Q: What does DFT-LDA give for hexagonal SbB$_{2}$As$_{3}$ (P-6m2, No. 187) (+2% (0001) biaxial strain)?
A: The volume is 21.5 Å^3/atom.

Task: estimate the DFT-LDA result for CuAu-ordered GaP$_{0.5}$As$_{0.5}$ (P-4m2, No. 115) (+1% (100) biaxial strain).
Answer: volume 21.2 Å^3/atom